Calculated properties

compound; space group; case; theory; remark; result
Cu19Sn16; P1; (01-1) surface; r²SCAN; on the Cu5Sn4 side of (01−1), C next to Cu, O to Cu and Sn; "dissociation barrier of adsorbed CO₂ (r2SCAN) 1.26 eV; activation barrier Ea for dissociative adsorption of CO₂(g) calculated with the r2SCAN functional 1.188 eV; r2SCAN final-state (FS) energy of CO₂ split into neighbouring adsorbates 0.94 eV; TS energy for CO₂ bond scission calculated with the r2SCAN meta-GGA 1.19 eV"
HfZnAl; Imma; (011) surface; r²SCAN; on the Hf side of (011), next to Hf; "dissociation barrier of adsorbed CO₂ (r2SCAN) 0.17 eV; TS energy for CO₂ bond scission calculated with the r2SCAN meta-GGA -2.35 eV"
NbW₄; C2/m; (401̄) surface; r²SCAN; on (40−1), next to Nb and W; "dissociation barrier of adsorbed CO₂ (r2SCAN) 0.32 eV; r2SCAN final-state (FS) energy of CO₂ split into neighbouring adsorbates -3.49 eV"